DFT results

BaLa2Te4 (001) surface (space group Pnma, orthorhombic) / DFT-r2SCAN / ionization potential (IP): 5.54 eV
Ca5Ta4O15 (0001) surface (space group P-3c1, trigonal) / DFT-r2SCAN / ionization potential (IP): 5.67 eV
CsTa(PO4)2 (space group C2/m), (001) surface / DFT-r2SCAN / ionization potential (IP): 5.75 eV
ordered In0.75Al0.25As (102) surface (space group I-42m, tetragonal) / DFT-r2SCAN / ionization potential (IP): 5.25 eV
Na2CuF4 (10-2) surface (space group P21/c, monoclinic) / DFT-r2SCAN / ionization potential (IP): 5.34 eV
ZnMnO3 (11-20) surface (space group R3c, rhombohedral) / DFT-r2SCAN / ionization potential (IP): 6.67 eV
KAgP2O6 (110) surface (space group P21/c, monoclinic) / DFT-r2SCAN / ionization potential (IP): 5.51 eV
MgB2O4 (magnesium metaborate) (space group C2/c, monoclinic), (100) surface / DFT-r2SCAN / ionization potential (IP): 7.15 eV